First-principles data

At the DFT-r2SCAN level, Ba4SnS4F4 [I-42m] shows a heat of formation of -2.80 eV per atom.

According to DFT-r2SCAN, AgCa2YS4 (silver calcium yttrium sulfide) [P2/m] has a high-frequency relative permittivity of 5.59, a frequency of the lowest-lying optical mode of 20 cm⁻¹, a top of the phonon spectrum at Γ with the LO–TO correction applied of 343 cm⁻¹ and an Ag Einstein frequency (other atoms held fixed) of 42 cm⁻¹.